Q: What does HSE06 on r²SCAN geometries give for a Zn atom (bonded to 4 O; 3.67 Å from the defect) at an O vacancy (charge +2; the missing O was bonded to 1 In and 1 Ga; nearest metals In at 2.4 Å, Ga at 2.5 Å, In at 3.0 Å, Ga at 3.3 Å and Zn at 3.3 Å) in amorphous InGaZnO4 of low density (4.75 g/cm³) (remark: such values missed their lab check; a learned potential made the glass; includes a lasting rearrangement of the glass)?
A: The electric quadrupole interaction constant C_Q(⁶⁷Zn) is 19.3 MHz.

Task: estimate the LAK result for F in place of O in a stack of (010) monoclinic HfO<sub>2</sub> between (001) TiN electrodes (9.9 angstrom from the electrode's outer atomic plane at interface no. 1, inside monoclinic HfO<sub>2</sub>, bonding partners 3 Hf, 9.4×10¹³ per square centimetre) (remark: one site in one model).
Answer: formal charge state of the defect at the electrode's E<sub>F</sub> 1 e, Bader charge transfer from defect to electrode, in electrons gained by the electrode 0.44 and Q<sub>Bader</sub>(F) -0.82 e

Task: estimate the CCSD(T)//ωB97X-D3(BJ) result for the gas-phase dissociative ionization e⁻ + SiH3CH2SiH2Me → SiH3CH2SiHCH3⁺ (rearranged) + H + 2 e⁻ (parent molecule: 1,3-disilabutane) (remark: not checked against measurements).
Answer: thermochemical onset at 0 K 10.23 eV

Q: What does LAK + Boltzmann transport with a constant mean free path give for Sn<sub>6</sub>NiLu<sub>2</sub> [Cmmm, no. 65] (r²SCAN meta-GGA geometry, axes labelled b, c, a from longest to shortest) (remark: the same calculation in r2SCAN missed its lab check; a component's sign depends on the scattering that is assumed; so anisotropic that a polycrystal's value can lie far from the mean)?
A: The low-field ordinary Hall constant at 295 K for a field applied along the a direction (positive if hole-like) is 6.00 ×10⁻¹⁰ m³/C, the weak-field ordinary Hall coefficient at 295 K with the magnetic field along the b axis is 1.69 ×10⁻¹⁰ m³/C, the ordinary weak-field Hall coefficient at 295 K with the field along the c axis (negative for electron-like carriers) is 3.55 ×10⁻¹⁰ m³/C and the orientationally averaged weak-field ordinary Hall coefficient at 295 K is 3.75 ×10⁻¹⁰ m³/C.